Relaxed structures from a DFT study of Cu on Ga's site next to S on As's site in GaAs (F-43m)

They can include metastable forms and reference structures, such as a clean host or a free molecule. Learned potentials proposed many of the starting structures, and made any amorphous part.

A periodic cell (As127CuGa127S, charge -1), relaxed in DD-r2SCAN (8.6% exact exchange):
256
Lattice="-11.3151 11.3151 11.3151 11.3151 -11.3151 11.3151 11.3151 11.3151 -11.3151" pbc="T T T"
Ga 11.364 8.538 -8.537
Ga 8.537 11.364 -8.537
As 7.078 7.079 -7.079
As 12.725 7.083 -7.083
As 9.907 9.907 -7.098
As 7.082 12.726 -7.083
Ga 5.666 5.666 -5.666
Ga 11.323 5.667 -5.666
Ga 8.501 8.502 -5.678
Ga 14.147 8.48 -5.662
Ga 5.666 11.324 -5.666
Ga 11.313 11.314 -5.677
Ga 8.479 14.147 -5.662
As 9.902 7.077 -4.251
As 7.076 9.902 -4.251
As 7.076 4.248 -4.248
As 12.729 4.245 -4.245
As 18.392 4.234 -4.234
As 4.248 7.077 -4.248
As 4.244 12.73 -4.245
As 4.233 18.393 -4.234
Ga 5.668 2.833 -2.833
Ga 11.319 2.829 -2.829
Ga 16.986 2.811 -2.811
Ga 2.833 5.669 -2.833
Ga 8.492 5.663 -2.833
Ga 14.148 5.652 -2.826
Ga 5.663 8.493 -2.833
Ga 11.317 8.487 -2.834
Ga 2.828 11.32 -2.829
Ga 8.487 11.318 -2.834
Ga 5.652 14.148 -2.826
Ga 2.811 16.987 -2.811
S 1.44 1.44 -1.44
As 7.071 1.414 -1.414
As 12.733 1.413 -1.413
As 18.408 1.409 -1.408
As 4.236 4.237 -1.427
As 9.902 4.244 -1.415
As 15.562 4.239 -1.412
As 1.413 7.072 -1.414
As 7.068 7.068 -1.416
As 12.73 7.072 -1.415
As 4.244 9.903 -1.415
As 9.898 9.899 -1.417
As 1.413 12.733 -1.413
As 7.071 12.73 -1.416
As 4.239 15.562 -1.412
As 1.408 18.408 -1.408
Cu 0.082 0.082 -0.082
Ga 5.648 0.002 -0.001
Ga 11.317 -0.001 0.001
Ga 16.992 -0.001 0.002
Ga 2.816 2.816 -0.025
Ga 8.487 2.829 -0.002
Ga 14.149 2.828 0.006
Ga 0.001 5.649 -0.001
Ga 5.652 5.652 0
Ga 11.317 5.659 0.002
Ga 16.971 5.656 0.008
Ga 2.828 8.487 -0.002
Ga 8.484 8.485 0
Ga -0.002 11.317 0.001
Ga 5.658 11.317 0.002
Ga 11.313 11.314 -0.002
Ga 2.827 14.15 0.006
Ga -0.002 16.992 0.002
Ga 5.656 16.971 0.008
Ga 19.822 2.784 0.068
Ga 2.784 19.822 0.068
As 1.359 -1.334 1.335
As -1.335 1.359 1.335
As 7.063 -1.416 1.416
As 12.732 -1.416 1.416
As 18.413 -1.408 1.408
As 4.204 1.388 1.403
As 9.899 1.412 1.414
As 15.565 1.414 1.415
As 1.387 4.205 1.403
As 7.065 4.237 1.411
As 12.731 4.247 1.419
As -1.416 7.064 1.416
As 4.236 7.066 1.411
As 9.899 7.071 1.416
As 1.412 9.9 1.414
As 7.071 9.9 1.416
As -1.417 12.732 1.416
As 4.246 12.732 1.419
As 1.413 15.565 1.415
As -1.408 18.413 1.408
Ga 5.65 -2.836 2.836
Ga 11.315 -2.83 2.83
Ga 16.992 -2.813 2.813
Ga 2.784 -0.068 2.808
Ga 8.48 -0.002 2.827
Ga 14.149 0.003 2.828
Ga -0.068 2.784 2.808
Ga 5.629 2.82 2.806
Ga 11.314 2.827 2.828
Ga 16.977 2.832 2.836
Ga 2.819 5.629 2.806
Ga -2.836 5.651 2.836
Ga 8.481 5.654 2.827
Ga 14.142 5.667 2.84
Ga -0.003 8.48 2.827
Ga 5.653 8.481 2.827
Ga 11.312 8.488 2.835
Ga -2.831 11.315 2.83
Ga 2.827 11.315 2.828
Ga 8.488 11.313 2.835
Ga 0.002 14.15 2.828
Ga 5.666 14.142 2.84
Ga -2.814 16.993 2.813
Ga 2.831 16.977 2.836
As 7.075 -4.247 4.247
As 12.731 -4.247 4.247
As 4.247 -1.415 4.249
As 9.898 -1.415 4.244
As 15.565 -1.413 4.239
As 1.408 1.409 4.222
As 7.056 1.413 4.231
As 12.73 1.415 4.244
As -1.416 4.248 4.249
As 4.233 4.234 4.238
As 9.898 4.239 4.239
As 15.555 4.247 4.248
As -4.248 7.075 4.247
As 1.412 7.056 4.231
As 7.067 7.068 4.24
As -1.416 9.899 4.244
As 4.239 9.899 4.239
As -4.247 12.732 4.247
As 1.415 12.731 4.244
As -1.414 15.566 4.239
As 4.246 15.555 4.248
As 12.727 7.084 4.259
As 9.899 9.899 4.251
As 7.084 12.728 4.259
Ga 2.811 2.811 5.643
Ga 8.475 2.827 5.648
Ga 2.827 8.475 5.648
Ga 5.664 -5.665 5.665
Ga 11.315 -5.663 5.663
Ga 8.488 -2.834 5.662
Ga 14.148 -2.822 5.652
Ga 5.656 -0.007 5.659
Ga 11.313 0.002 5.657
Ga 14.141 2.833 5.663
Ga -5.665 5.665 5.665
Ga -0.008 5.656 5.659
Ga 5.65 5.65 5.651
Ga 11.307 5.656 5.659
Ga -2.834 8.488 5.662
Ga 8.479 8.479 5.664
Ga -5.663 11.316 5.663
Ga 0.002 11.314 5.657
Ga 5.656 11.308 5.659
Ga -2.823 14.149 5.652
Ga 2.833 14.141 5.663
As 12.742 -7.078 7.078
As 4.246 -4.248 7.075
As 9.903 -4.249 7.078
As 1.413 -1.415 7.065
As 7.076 -1.416 7.076
As 12.73 -1.412 7.071
As -1.416 1.414 7.065
As 4.239 1.412 7.068
As 9.895 1.416 7.068
As -4.249 4.247 7.075
As 1.412 4.239 7.068
As 7.066 4.24 7.069
As 12.727 4.247 7.076
As -1.417 7.077 7.076
As 4.24 7.067 7.069
As 9.899 7.066 7.067
As -4.25 9.904 7.078
As 1.416 9.896 7.068
As 7.065 9.9 7.068
As 12.702 9.913 7.11
As -7.079 12.743 7.078
As -1.413 12.73 7.071
As 4.247 12.728 7.076
As 9.912 12.703 7.11
Ga 11.34 -8.499 8.499
Ga 8.508 -5.686 8.496
Ga 5.666 -2.84 8.488
Ga 11.317 -2.828 8.486
Ga 2.827 -0.006 8.481
Ga 8.487 0 8.488
Ga -0.007 2.828 8.481
Ga 5.652 2.826 8.482
Ga 11.308 2.835 8.487
Ga -2.84 5.667 8.488
Ga 2.826 5.652 8.482
Ga 8.479 5.662 8.483
Ga -5.686 8.509 8.496
Ga -0.001 8.488 8.488
Ga 5.662 8.48 8.483
Ga 11.247 8.507 8.531
Ga 8.507 11.247 8.531
Ga -8.499 11.34 8.499
Ga -2.828 11.317 8.486
Ga 2.834 11.309 8.487
As 9.912 -7.11 9.928
As 7.084 -4.259 9.903
As 4.246 -1.419 9.899
As 9.901 -1.415 9.903
As 1.413 1.413 9.897
As 7.071 1.416 9.9
As -1.42 4.247 9.899
As 4.244 4.245 9.9
As 9.899 4.25 9.901
As -4.259 7.084 9.902
As 1.415 7.072 9.9
As 7.082 7.083 9.904
As -7.111 9.913 9.928
As -1.416 9.901 9.903
As 4.249 9.9 9.901
As 9.98 9.981 9.956
Ga 2.827 -2.827 11.315
Ga 8.488 -2.835 11.317
Ga 5.658 -0.002 11.313
Ga -2.828 2.827 11.315
Ga 2.828 2.829 11.31
Ga 8.487 2.835 11.312
Ga -0.002 5.659 11.313
Ga 5.666 5.667 11.307
Ga -2.835 8.488 11.317
Ga 2.834 8.487 11.312
Ga 8.537 8.538 11.266
As 7.065 -7.067 12.73
As 4.239 -4.238 12.732
As 1.412 -1.414 12.73
As 7.071 -1.416 12.731
As -1.414 1.412 12.73
As 4.244 1.415 12.728
As -4.239 4.239 12.732
As 1.415 4.244 12.728
As 7.076 4.251 12.728
As -7.068 7.066 12.73
As -1.417 7.071 12.731
As 4.25 7.077 12.728
Ga 5.653 -2.827 14.149
Ga 2.828 0.002 14.143
Ga 0.002 2.829 14.143
Ga 5.663 2.833 14.138
Ga -2.827 5.654 14.149
Ga 2.833 5.663 14.138
As 4.236 -1.411 15.564
As 1.413 1.414 15.559
As -1.412 4.237 15.564
As 4.248 4.248 15.553
Ga 2.819 -2.806 17.001
Ga 0.001 0.002 16.982
Ga -2.807 2.82 17.001
Ga 2.833 2.833 16.962

A periodic cell (As127CuGa127S, net moment 1 μB), relaxed in r2SCAN:
256
Lattice="-11.3357 11.3357 11.3357 11.3357 -11.3357 11.3357 11.3357 11.3357 -11.3357" pbc="T T T"
As 9.98 12.671 -9.981
Ga 11.37 8.546 -8.535
Ga 8.532 11.342 -8.533
As 7.086 7.089 -7.087
As 12.749 7.097 -7.092
As 9.92 9.916 -7.09
As 7.094 12.746 -7.095
Ga 5.672 5.673 -5.673
Ga 11.339 5.677 -5.674
Ga 8.506 8.507 -5.672
Ga 5.673 11.336 -5.674
Ga 11.334 11.332 -5.674
Ga 8.501 14.164 -5.672
As 7.091 4.256 -4.257
As 12.751 4.254 -4.253
As 4.253 7.088 -4.254
As 9.919 7.087 -4.252
As 7.084 9.919 -4.251
As 4.251 12.754 -4.252
As 9.917 12.751 -4.251
Ga 5.684 2.838 -2.84
Ga 11.338 2.835 -2.835
Ga 2.837 5.677 -2.838
Ga 8.506 5.671 -2.834
Ga 14.17 5.665 -2.833
Ga 5.668 8.504 -2.833
Ga 11.336 8.503 -2.835
Ga 2.832 11.338 -2.833
Ga 8.499 11.337 -2.834
Ga 5.662 14.174 -2.833
Ga 2.819 17.023 -2.82
As 7.089 1.416 -1.418
As 12.753 1.416 -1.417
As 4.248 4.243 -1.433
As 15.586 4.246 -1.416
As 9.921 4.251 -1.417
As 1.416 7.082 -1.417
As 7.079 7.08 -1.418
As 12.753 7.084 -1.417
As 4.249 9.92 -1.416
As 9.915 9.917 -1.417
As 1.415 12.757 -1.416
As 7.08 12.755 -1.416
As 4.243 15.596 -1.415
As 1.403 18.452 -1.404
Ga 5.67 0.004 0
Ga 11.337 -0.001 0.001
Ga 2.835 2.822 -0.025
Ga 8.505 2.834 -0.001
Ga 14.169 2.833 0.004
Ga 19.861 2.773 0.018
Ga 0.001 5.66 -0.002
Ga 5.663 5.661 0.002
Ga 11.336 5.669 0.001
Ga 17.011 5.654 -0.001
Ga 2.832 8.501 -0.001
Ga 8.498 8.499 0.001
Ga -0.002 11.338 0.001
Ga 5.665 11.338 0.002
Ga 11.334 11.335 -0.002
Ga 2.831 14.176 0.005
Ga -0.006 17.022 0.005
Ga 2.786 19.88 0.047
As 7.082 -1.417 1.418
As 12.752 -1.419 1.42
As 1.359 -1.316 1.382
As 4.223 1.393 1.407
As 9.919 1.417 1.419
As 15.586 1.415 1.417
As 1.399 4.213 1.399
As 7.082 4.245 1.415
As 18.431 4.231 1.412
As 12.752 4.255 1.422
As -1.417 7.076 1.416
As 4.245 7.078 1.413
As 9.917 7.084 1.418
As 1.413 9.917 1.415
As 7.081 9.918 1.417
As -1.419 12.756 1.418
As 4.251 12.756 1.42
As 9.916 12.752 1.416
As 1.414 15.595 1.417
As -1.414 18.449 1.414
Ga 5.666 -2.837 2.84
Ga 11.334 -2.836 2.837
Ga 17.007 -2.829 2.829
Ga 2.821 -0.053 2.837
Ga 8.5 -0.001 2.835
Ga 14.169 0.002 2.836
Ga -0.019 2.773 2.809
Ga 5.649 2.829 2.817
Ga 11.335 2.837 2.838
Ga 17.007 2.829 2.834
Ga 2.831 5.642 2.816
Ga -2.832 5.652 2.831
Ga 8.498 5.666 2.833
Ga 14.169 5.674 2.841
Ga -0.002 8.496 2.831
Ga 5.663 8.498 2.832
Ga 11.334 8.504 2.835
Ga -2.835 11.335 2.834
Ga 2.829 11.337 2.83
Ga 8.5 11.335 2.835
Ga 0 14.176 2.832
Ga 5.672 14.171 2.841
Ga -2.824 17.023 2.823
Ga 2.832 17.012 2.838
As 1.424 1.406 4.249
As 7.074 1.417 4.242
As -1.413 4.232 4.239
As 4.246 4.242 4.248
As -4.25 7.079 4.249
As 1.415 7.068 4.236
As 7.081 7.081 4.247
As -1.418 9.916 4.25
As 4.242 9.916 4.242
As 1.415 12.755 4.248
As -1.416 15.595 4.246
As 7.088 -4.254 4.254
As 12.752 -4.256 4.255
As 4.266 -1.421 4.268
As 9.917 -1.418 4.254
As 15.586 -1.417 4.251
As 12.751 1.42 4.255
As 9.917 4.256 4.254
As 15.586 4.252 4.253
As 12.752 7.098 4.264
As 9.916 9.918 4.253
As -4.253 12.755 4.252
As 7.092 12.753 4.261
As 4.251 15.588 4.252
Ga 5.671 -5.672 5.671
Ga 2.837 -2.839 5.668
Ga 8.503 -2.838 5.672
Ga 14.168 -2.831 5.667
Ga 5.674 -0.003 5.677
Ga 11.333 0.002 5.67
Ga 2.829 2.824 5.667
Ga 8.494 2.836 5.663
Ga 14.168 2.839 5.672
Ga -5.671 5.671 5.67
Ga 0 5.654 5.66
Ga 5.664 5.664 5.664
Ga 11.332 5.678 5.677
Ga -2.835 8.498 5.666
Ga 2.831 8.491 5.658
Ga 8.495 8.499 5.669
Ga -5.669 11.333 5.669
Ga 0.001 11.335 5.665
Ga 5.658 11.333 5.66
Ga -2.828 14.174 5.662
Ga 2.832 14.171 5.668
As 4.254 -4.256 7.089
As 9.922 -4.258 7.09
As 1.418 -1.418 7.084
As 7.092 -1.42 7.092
As 12.751 -1.416 7.086
As 4.253 1.416 7.088
As 9.914 1.42 7.083
As 1.415 4.247 7.085
As -4.254 4.252 7.084
As 7.083 4.252 7.084
As 12.75 4.26 7.091
As -7.092 7.092 7.091
As -1.418 7.079 7.079
As 4.246 7.08 7.081
As 9.916 7.099 7.095
As -4.254 9.92 7.087
As 1.417 9.913 7.078
As 7.067 9.915 7.069
As 9.927 12.728 7.112
As -7.086 12.77 7.085
As -1.415 12.754 7.081
As 4.247 12.751 7.082
As 7.087 15.578 7.089
Ga 8.519 -5.694 8.504
Ga 5.677 -2.844 8.504
Ga 11.336 -2.834 8.503
Ga 2.835 -0.005 8.501
Ga 8.505 0.001 8.506
Ga -0.005 2.833 8.501
Ga 5.667 2.835 8.503
Ga 11.33 2.84 8.504
Ga -2.842 5.674 8.501
Ga 2.832 5.665 8.501
Ga 8.497 5.676 8.503
Ga -5.689 8.522 8.505
Ga 0.001 8.498 8.497
Ga 5.667 8.497 8.498
Ga 11.288 8.544 8.548
Ga -2.83 11.336 8.499
Ga 2.834 11.331 8.5
Ga 8.498 11.282 8.514
Ga -8.501 11.362 8.5
Ga 5.668 14.16 8.506
As 9.936 -7.123 9.936
As 7.098 -4.268 9.92
As 4.257 -1.423 9.918
As 9.919 -1.418 9.922
As 1.416 1.416 9.918
As 7.086 1.419 9.92
As -1.423 4.255 9.918
As 4.253 4.254 9.92
As 9.918 4.26 9.92
As -4.265 7.098 9.919
As 1.416 7.084 9.918
As 7.091 7.097 9.921
As -7.116 9.94 9.941
As -1.417 9.917 9.917
As 4.251 9.917 9.917
As 7.086 12.741 9.911
S -9.898 12.772 9.897
As 9.952 10.02 9.976
Ga 2.837 -2.838 11.334
Ga 8.503 -2.84 11.337
Ga 5.67 -0.001 11.334
Ga -2.839 2.837 11.335
Ga 2.835 2.835 11.333
Ga 8.503 2.84 11.335
Ga -5.678 5.678 11.338
Ga -0.002 5.669 11.334
Ga 5.673 5.677 11.332
Ga -2.836 8.504 11.336
Ga 2.835 8.503 11.334
Ga 8.534 8.546 11.301
Ga 5.673 11.332 11.337
Cu -11.261 11.385 11.26
As 4.253 1.418 12.75
As 1.416 4.251 12.75
As 4.256 -4.257 12.753
As 1.418 -1.419 12.751
As 7.085 -1.42 12.753
As -4.255 4.256 12.753
As 7.089 4.26 12.751
As -7.096 7.099 12.754
As -1.419 7.084 12.753
As 4.251 7.087 12.752
As 7.089 9.916 12.751
Ga 5.668 -2.837 14.17
Ga 2.836 0.001 14.164
Ga 0 2.834 14.165
Ga 5.673 2.838 14.163
Ga -2.834 5.666 14.172
Ga 2.834 5.671 14.165
As 4.248 -1.416 15.589
As 1.418 1.416 15.581
As -1.416 4.245 15.588
As 4.256 4.256 15.579
Ga 2.829 -2.814 17.023
Ga -0.001 0.005 17
Ga -2.818 2.829 17.021
Ga 2.839 2.838 16.986
Ga -0.003 5.661 17.007
As 1.433 4.243 18.422
As 1.394 -1.396 18.45
Ga 0.024 2.823 19.835

A periodic cell (As127CuGa127S, charge -1), relaxed in r2SCAN:
256
Lattice="-11.3357 11.3357 11.3357 11.3357 -11.3357 11.3357 11.3357 11.3357 -11.3357" pbc="T T T"
Ga 11.384 8.554 -8.554
Ga 8.554 11.385 -8.554
As 7.091 7.092 -7.092
As 12.749 7.097 -7.097
As 9.925 9.925 -7.111
As 7.097 12.749 -7.097
Ga 5.676 5.677 -5.676
Ga 11.344 5.677 -5.677
Ga 8.517 8.518 -5.688
Ga 14.172 8.495 -5.672
Ga 5.677 11.344 -5.677
Ga 11.334 11.334 -5.687
Ga 8.494 14.173 -5.672
As 7.09 4.256 -4.256
As 12.753 4.253 -4.253
As 4.256 7.09 -4.256
As 9.92 7.09 -4.258
As 7.089 9.92 -4.258
As 4.252 12.753 -4.253
As 18.426 4.241 -4.241
As 4.241 18.426 -4.241
Ga 5.678 2.838 -2.838
Ga 11.34 2.834 -2.834
Ga 17.018 2.816 -2.816
Ga 2.838 5.679 -2.838
Ga 8.508 5.673 -2.838
Ga 14.174 5.663 -2.831
Ga 5.673 8.508 -2.838
Ga 11.338 8.503 -2.839
Ga 2.834 11.341 -2.834
Ga 8.502 11.339 -2.839
Ga 5.662 14.174 -2.831
Ga 2.816 17.018 -2.816
S 1.434 1.435 -1.435
As 7.084 1.417 -1.416
As 12.756 1.416 -1.415
As 18.442 1.411 -1.411
As 4.244 4.244 -1.43
As 15.59 4.247 -1.415
As 9.92 4.252 -1.418
As 1.416 7.085 -1.416
As 7.081 7.081 -1.419
As 12.753 7.085 -1.418
As 4.252 9.921 -1.418
As 9.916 9.917 -1.419
As 1.415 12.756 -1.415
As 7.084 12.754 -1.418
As 4.246 15.591 -1.415
As 1.41 18.442 -1.411
Cu 0.085 0.085 -0.085
Ga 5.658 0.002 -0.001
Ga 11.337 -0.001 0.001
Ga 17.023 -0.001 0.002
Ga 2.82 2.82 -0.025
Ga 8.502 2.834 -0.002
Ga 14.175 2.833 0.006
Ga 0.001 5.659 -0.001
Ga 5.661 5.662 0
Ga 11.338 5.669 0.002
Ga 17.002 5.666 0.008
Ga 2.833 8.503 -0.002
Ga 8.5 8.5 0
Ga -0.002 11.338 0.001
Ga 5.668 11.338 0.002
Ga 11.334 11.335 -0.002
Ga 2.833 14.175 0.006
Ga -0.002 17.023 0.001
Ga 5.665 17.003 0.008
Ga 19.859 2.788 0.068
Ga 2.788 19.859 0.068
As 1.357 -1.332 1.332
As -1.333 1.357 1.332
As 7.076 -1.418 1.418
As 12.755 -1.419 1.419
As 18.447 -1.41 1.411
As 4.211 1.39 1.405
As 9.917 1.415 1.416
As 15.593 1.416 1.418
As 1.389 4.212 1.405
As 7.078 4.245 1.414
As 12.754 4.255 1.422
As -1.419 7.077 1.419
As 4.244 7.079 1.414
As 9.917 7.084 1.419
As 1.414 9.918 1.416
As 7.083 9.918 1.419
As -1.419 12.755 1.419
As 4.254 12.755 1.422
As 1.416 15.594 1.418
As -1.411 18.447 1.411
Ga 5.66 -2.841 2.841
Ga 11.335 -2.835 2.836
Ga 17.023 -2.818 2.818
Ga 2.788 -0.068 2.812
Ga 8.495 -0.002 2.832
Ga 14.175 0.003 2.833
Ga -0.069 2.788 2.812
Ga 5.639 2.825 2.811
Ga 11.335 2.833 2.833
Ga 17.008 2.837 2.841
Ga 2.824 5.639 2.811
Ga -2.842 5.661 2.841
Ga 8.496 5.664 2.832
Ga 14.167 5.677 2.845
Ga -0.003 8.496 2.832
Ga 5.663 8.497 2.832
Ga 11.333 8.504 2.84
Ga -2.836 11.336 2.836
Ga 2.832 11.335 2.833
Ga 8.503 11.334 2.84
Ga 0.002 14.175 2.833
Ga 5.677 14.168 2.845
Ga -2.819 17.024 2.818
Ga 2.837 17.008 2.841
As 15.594 -1.415 4.246
As 1.41 1.411 4.229
As 7.068 1.415 4.239
As 4.241 4.241 4.245
As 9.916 4.247 4.247
As 1.415 7.069 4.239
As 7.08 7.081 4.248
As 4.247 9.917 4.247
As -1.416 15.594 4.246
As 7.088 -4.255 4.255
As 12.754 -4.255 4.255
As 4.254 -1.418 4.256
As 9.916 -1.418 4.252
As 12.753 1.418 4.251
As -1.418 4.255 4.256
As 15.583 4.254 4.256
As -4.255 7.088 4.255
As 12.75 7.097 4.267
As -1.419 9.917 4.252
As 9.917 9.917 4.259
As -4.255 12.755 4.255
As 1.417 12.754 4.251
As 7.097 12.751 4.267
As 4.254 15.584 4.256
Ga 5.674 -5.675 5.675
Ga 11.336 -5.674 5.674
Ga 8.503 -2.839 5.672
Ga 14.174 -2.827 5.662
Ga 5.665 -0.008 5.669
Ga 11.334 0.002 5.667
Ga 2.816 2.816 5.653
Ga 8.49 2.832 5.658
Ga 14.166 2.839 5.673
Ga -5.675 5.675 5.675
Ga -0.008 5.666 5.669
Ga 5.66 5.661 5.661
Ga 11.327 5.667 5.67
Ga -2.84 8.504 5.672
Ga 2.832 8.49 5.658
Ga 8.494 8.495 5.675
Ga -5.674 11.336 5.674
Ga 0.002 11.334 5.667
Ga 5.666 11.328 5.67
Ga -2.828 14.174 5.662
Ga 2.838 14.167 5.673
As 12.766 -7.092 7.092
As 4.254 -4.256 7.088
As 9.921 -4.257 7.091
As 1.416 -1.418 7.078
As 7.089 -1.419 7.089
As 12.753 -1.415 7.084
As -1.418 1.416 7.078
As 4.246 1.415 7.081
As 9.913 1.419 7.081
As 1.414 4.247 7.081
As 7.079 4.248 7.081
As -4.256 4.254 7.088
As 12.75 4.255 7.089
As -1.42 7.089 7.089
As 4.247 7.08 7.081
As 9.917 7.079 7.081
As -4.258 9.922 7.091
As 1.419 9.914 7.081
As 7.079 9.918 7.081
As 12.725 9.93 7.124
As 9.93 12.725 7.124
As -7.092 12.766 7.092
As -1.416 12.754 7.084
As 4.255 12.751 7.089
Ga 11.36 -8.515 8.515
Ga 8.524 -5.696 8.511
Ga 5.677 -2.845 8.504
Ga 11.337 -2.833 8.502
Ga 2.833 -0.006 8.496
Ga 8.503 0 8.503
Ga -0.007 2.833 8.496
Ga 5.662 2.831 8.497
Ga 11.329 2.84 8.503
Ga -2.846 5.678 8.504
Ga 2.831 5.663 8.497
Ga 8.494 5.672 8.499
Ga -5.697 8.525 8.511
Ga -0.001 8.503 8.503
Ga 5.672 8.495 8.499
Ga 11.267 8.524 8.548
Ga -2.833 11.338 8.502
Ga 2.839 11.329 8.503
Ga 8.523 11.267 8.548
Ga -8.516 11.361 8.515
As 9.93 -7.124 9.946
As 7.097 -4.267 9.921
As 4.254 -1.422 9.917
As 9.919 -1.418 9.921
As 1.415 1.416 9.915
As 7.084 1.418 9.918
As -1.423 4.255 9.917
As 4.252 4.253 9.918
As 9.917 4.258 9.92
As -4.267 7.097 9.921
As 1.418 7.085 9.918
As 7.096 7.097 9.922
As -7.124 9.93 9.946
As -1.418 9.919 9.921
As 4.257 9.918 9.92
As 10.003 10.003 9.978
Ga 2.832 -2.833 11.336
Ga 8.503 -2.84 11.338
Ga 5.668 -0.002 11.333
Ga -2.833 2.833 11.336
Ga 2.834 2.834 11.331
Ga 8.502 2.84 11.333
Ga -0.002 5.669 11.333
Ga 5.677 5.677 11.327
Ga -2.841 8.504 11.338
Ga 2.839 8.503 11.333
Ga 8.554 8.554 11.287
As 7.079 -7.081 12.754
As 4.247 -4.246 12.755
As 1.414 -1.416 12.754
As 7.083 -1.419 12.754
As -1.417 1.415 12.754
As 4.252 1.418 12.751
As -4.247 4.247 12.755
As 1.417 4.252 12.751
As 7.089 4.259 12.751
As -7.082 7.079 12.754
As -1.419 7.084 12.754
As 4.258 7.09 12.751
Ga 5.663 -2.832 14.175
Ga 2.833 0.002 14.169
Ga 0.002 2.834 14.169
Ga 5.673 2.839 14.163
Ga -2.833 5.664 14.175
Ga 2.838 5.673 14.163
As 4.244 -1.414 15.593
As 1.416 1.417 15.587
As -1.414 4.245 15.593
As 4.256 4.256 15.581
Ga 2.824 -2.811 17.032
Ga 0.001 0.002 17.013
Ga -2.812 2.825 17.032
Ga 2.838 2.838 16.992
